- AlGeO3 in P-31m, no. 162, (10-10) facet, 8.4 Å thin film: r²SCAN electron affinity 3.20 eV
- KGeO6I in P312: HSE06 volume 14.8 Å³ per atom
- KAlC2O6 in R-3, N substituting for O, 16.7% N: r²SCAN (remark: doubtful) calculated widest gap near the Fermi level 2.238 eV
- IrRu in Pmma, no. 51, (001) facet, 9.4 Å thin film: r2SCAN+rVV10 work function 5.43 eV
- Ge2SnF8 in C2/m, no. 12, ultrathin sheet, 1 ML: rVV10 electron affinity 4.07 eV
- α-NiMoO4 in C2/m, Ru substituting for Ni (site 1 of 2), 1 in 4: WC net spin moment of the cell 6 μB, largest spin moment on one atom 1.523 μB
- CuNi2 in C2/c, no. 15: r²SCAN density of states within about 0.2 eV of the Fermi level 1.330 states/eV per atom, spin polarisation near the Fermi level -76.35 %, largest spin moment on one atom 0.630 μB
- Ti2Ni-type RhHf2, Ti incorporated on the Hf sublattice (Ti_{Hf}) (6-fold site), 1 of 16 replaced: MACE-MPA-0 (machine-learned potential) substitution energy -0.08 eV
- Hf6PdGa2 in P-62m, (10-10) surface, 13.5 Å film: LDA calculated band gap 0.00 eV
- ordered Sn0.5Ge0.5O2 in Pmmm, no. 47: HSE06 volume 10.7 Å³ per atom
- Mg3Ge2 in P43212, no. 96: HSE06 density of states within about 0.4 eV of the Fermi level 0.239 states/eV per atom
- Ca2PtAuN in P4/mmm, neutral Pt-on-Au antisite, 30-atom cell: r²SCAN mean outward shift of the defect site's first shell of neighbours -0.023 Å, largest shift of a host atom 0.066 Å
- 4H-SiC in P63mc, (10-10) surface, 10.7 Å film, hydrogen-capped: LDA electron affinity 2.63 eV
- hcp Ni in P63/mmc, Si substituting for Ni, 1 in 36: PBEsol+DMFT largest lasting moment of a d shell in the paramagnet 0.336 μB, largest instantaneous moment of a d shell 1.044 μB
- BaSi in Pnma, no. 62, neutral Si vacancy defect (Vac_{Si}), supercell size: 32 atoms: LDA density of states within about 0.4 eV of the Fermi level 0.520 states/eV per atom
- Co3Ti2Si in P63/mmc, no. 194: r2SCAN+rVV10 density of states within about 0.4 eV of the Fermi level 0.955 states/eV per atom